Al4GaInSb6 (P3m1, No. 156), -0.8% biaxial strain in the (0001) plane by PET-OMat-S (machine-learned potential) => energy relative to the unstrained cell 1.269 meV/atom, mean in-plane stress, positive in tension -0.826 GPa